CuTiF₆ (copper(II) hexafluorotitanate) (No. 2), (100) face, terminated by a half layer of Cu, with F beneath; r²SCAN; tensile surface stress averaged over directions -0.4 N/m
CsCu2Br3 (Cmcm), (110) surface, ending in Br over Cs; r2SCAN+rVV10; tensile surface stress averaged over directions -0.2 N/m
O₄Rh₂Sr(011) (No. 59), terminated by a half layer of Rh, with 2 O and Sr beneath; r²SCAN; tensile surface stress averaged over directions 1.3 N/m
Cu3AsSe2S2 (C2), (100) surface, ending in half a plane of Cu over SeS; r²SCAN; tensile surface stress averaged over directions 0.1 N/m